Calculated properties

Compound  Symmetry  Method  Shortest distance from Ni to its first shell of neighbours [Å]  Longest distance from Ni to its first shell of neighbours [Å]
monoclinic PtNiCu2  C2/m  PBE  2.568  2.675
CoPd2Ni3  C2  PBEsol  2.494  2.774
monoclinic NiPt3Si4  Pm  PBE  2.364  2.879
monoclinic Ag2Cu3NiSn2  Pm  PBE  2.678  3.111
Pd2Ni2GeSi3  Pm  PBEsol  2.354  2.854
monoclinic Mn2Fe3Ni5  P2/m  PBE  2.500  2.602
monoclinic CoPt2NiSi4  Pm  r2SCAN  2.259  2.856
monoclinic PtNi2  P2/m  PBEsol  2.506  2.759